Formula; System; Method; Remark; Axial ¹⁸³W hyperfine coupling b (A∥ = a + 2b) [MHz]
baddeleyite-type hafnium oxide; defect pair of a tungsten-on-hafnium substitution and a zirconium-on-hafnium substitution, charge +1, spin 1/2, about C1 symmetry, nucleus: W with 7 O at 1.91 to 2.21 Å, part of the defect and with the most spin; PBEsol on HSE06 geometries; "transition-metal guests' couplings missed their lab check; the orbital term is left out, and may be large; the isotropic part lacks core polarization"; 35.6